First-principles data

crystal  symmetry  case  functional  remark  substitutional energy [eV]
TiMoAlN  P6₃mc  vanadium substitutional on Mo, 1 in 8  r²SCAN  -  -1.3
ZnHfN₂  I4̄2d  S substitutional on N, 1 in 16  TM  doubtful: it includes the strain energy of another functional's geometry  1.1
CaHf₂Ir₂  I4/mmm  Zr substitutional on Hf, 1 in 10  r2SCAN+SOC  -  0.2
ReSTe  I4̄m2  Co substitutional on Re, 1 in 8  PET-OMat-S+D3(BJ) (machine-learned potential)  -  1.3